| Compound | Space group | System | Method | Largest magnetic moment on any atom calculated with PBEsol+U+V [Bohr magnetons] |
|---|---|---|---|---|
| yttrium nickel tungsten oxide (YNiWO6) | #33 | element: Ni | PBEsol+U+V (U and V by linear response) | 1.32 |
| gallium orthovanadate (GaVO4) | #82 | element: V | PBEsol+U+V (U and V by linear response) | 0.00 |
| chromium tantalum molybdenum oxide (CrTa16Mo7O48) | #2 | element: Mo | PBEsol+U+V (U and V by linear response) | 3.12 |
| manganese(II) aluminate spinel | - | element: Mn | PBEsol+U+V (U and V by linear response) | 4.02 |
| LiMn11Ge11O32(CO4) | #1 | element: Mn | PBEsol+U+V (U and V by linear response) | 4.22 |